| Formula | Space group | measured | Method | Remark | Theoretical bandgap energy [eV] |
|---|---|---|---|---|---|
| NaCdAs | Pnma | - | DFT (r2SCAN) | without spin-orbit coupling | 0.10 |
| LBO (LiB3O5) | Pna2_1, orthorhombic | band gap 7.75 eV (298 K, direct) | r2SCANh | - | 8.12 |